Simulation summary

SrMgAg, (100) film, about 8 Å thick (on the ordered crystal's own axes), with Au for the outermost Ag by r2SCAN => density of states N(E) averaged over approximately E_F ± 0.2 eV 0.485 states/eV per atom
orthorhombic Au2 Nb1 (No. 63), (001) face, thickness t = 7.2 Å by PBEsol => vacuum work function 4.95 eV